- SnSrS3 (010) surface [Pnma], 5.8 Å thin film: r2SCAN meta-GGA surface energy γ 0.50 J/m²
- MoSeTe [P63mc], neutral Se vacancy (VSe), 24-atom cell, μi = μi(pure element): DFT-LDA (remark: doubtful: it includes the strain energy of another functional's geometry) formation energy 3.65 eV